Computed values

Formula	Space group	Case	Theory	Result
(10-10)-oriented GdPdSb surface	P6_3mc	slab thickness = 7.9 Å	PBEsol	mean distance to the nearest neighbour 2.756 Å; distance between the film's outermost nuclei 6.644 Å; shortest distance between two atoms 2.627 Å
(110)-oriented CaRhZn surface	Pnma	slab thickness = 11.1 Å	r2SCAN	mean distance to the nearest neighbour 2.619 Å; distance between the film's outermost nuclei 10.69 Å; shortest distance between two atoms 2.388 Å
(100)-oriented MgZn2Se3 surface	I-4m2	slab thickness = 8.1 Å	HSE06	mean distance to the nearest neighbour 2.440 Å; distance between the film's outermost nuclei 6.575 Å; shortest distance between two atoms 2.409 Å
(100)-oriented LuPb2 surface	I4/mmm	slab thickness = 7.7 Å	r2SCAN	mean distance to the nearest neighbour 3.218 Å; distance between the film's outermost nuclei 6.295 Å; shortest distance between two atoms 3.152 Å
(010)-oriented BaIr2In5 surface	Immm	slab thickness = 11.8 Å	r2SCAN	mean distance to the nearest neighbour 2.749 Å; distance between the film's outermost nuclei 10.74 Å; shortest distance between two atoms 2.576 Å
(010)-oriented MgZn3SSe3 surface	Cm	slab thickness = 6.0 Å	HSE06	mean distance to the nearest neighbour 2.374 Å; distance between the film's outermost nuclei 4.350 Å; shortest distance between two atoms 2.256 Å
(110)-oriented RuAl8 surface	I4/mmm	slab thickness = 11.9 Å	r2SCAN	mean distance to the nearest neighbour 2.693 Å; distance between the film's outermost nuclei 10.10 Å; shortest distance between two atoms 2.671 Å
(110)-oriented Sr2PdAg surface	P4/mmm	slab thickness = 10.6 Å	r2SCAN	mean distance to the nearest neighbour 3.093 Å; distance between the film's outermost nuclei 8.292 Å; shortest distance between two atoms 3.010 Å
YAgSn	-	(10-10) film, about 8 Å thick, with Au for the outermost Ag	PBEsol	mean distance to the nearest neighbour 2.852 Å; height between the outermost atoms 6.835 Å; distance from a replaced site to the nearest atom of the rest of the film 2.753 Å
Sr2Zn3O5	-	thin (010)-oriented layer, thickness ≈ 8 Å, indices referred to the ordered cell, Cd substituted for the outermost Zn	PBEsol	mean distance to the nearest neighbour 2.080 Å; height between the outermost atoms 6.988 Å; distance from a replaced site to the nearest atom of the rest of the film 2.114 Å
(110)-oriented Al2Se3 surface	Imm2	slab thickness = 10.9 Å	HSE06	mean distance to the nearest neighbour 2.328 Å; distance between the film's outermost nuclei 9.833 Å; shortest distance between two atoms 2.272 Å
(10-10)-oriented CsMgBr3 surface	P6_3/mmc	slab thickness = 19.6 Å	HSE06	mean distance to the nearest neighbour 2.892 Å; distance between the film's outermost nuclei 17.63 Å; shortest distance between two atoms 2.643 Å
(110)-oriented CaYAuSn surface	F-43m	slab thickness = 12.9 Å	r2SCAN	mean distance to the nearest neighbour 3.065 Å; distance between the film's outermost nuclei 10.90 Å; shortest distance between two atoms 2.926 Å
Nb2Cu	I4/mcm	(100) surface, 12.5 Å film	r2SCAN	mean distance to the nearest neighbour 2.549 Å; distance between the film's outermost nuclei 10.62 Å; shortest distance between two atoms 2.418 Å
PbCN2	Pnma	sheet, 2 layers	r2SCAN+rVV10	mean distance to the nearest neighbour 1.505 Å; height between the outermost atoms 9.101 Å; mean spacing of the layers 5.838 Å
(100)-oriented MgAg2GeO4 surface	I-4	slab thickness = 5.0 Å	PBEsol	mean distance to the nearest neighbour 1.881 Å; distance between the film's outermost nuclei 4.148 Å; shortest distance between two atoms 1.720 Å